DFT results

amorphous In55Zn39Ga6 oxide by r²SCAN+rVV10 (remark: a learned potential made the glass) -> harmonic c$_{V}$ at 100 K 0.189 J g⁻¹ K⁻¹, harmonic c$_{V}$ at 150 K 0.269 J g⁻¹ K⁻¹, harmonic c$_{V}$ at 200 K 0.330 J g⁻¹ K⁻¹, harmonic c$_{V}$ at 250 K 0.373 J g⁻¹ K⁻¹, harmonic c$_{V}$ at 300 K 0.404 J g⁻¹ K⁻¹, harmonic c$_{V}$ at 400 K 0.442 J g⁻¹ K⁻¹